First-principles data

We ran r2SCAN+rVV10 on a surface Ru atom (bonded to 9 Ru, and to F of the adsorbate; level with the adsorbate-free surface's top heavy atom; one of 4 alike) beside intact adsorbed MoF6 on bare Ru(0001) (coverage 0.99 per nm²) (remark: at best metastable, as a reacted form is lower) and found that its Ru-Ru bond length (min) is 2.58 Å, its length of the longest ruthenium–ruthenium bond is 2.73 Å and its length of the Ru-F bond to the adsorbed species is 2.19 Å.